First-principles data

PBE+D3(BJ) gives CdZnCl4 (C2/m) (+2.4% biaxial strain in the (100) plane, other dimensions held) a total energy per atom referenced to zero strain of 6.000 meV atom⁻¹ and a half-trace of the in-plane stress tensor (compression negative) of 1.964 GPa.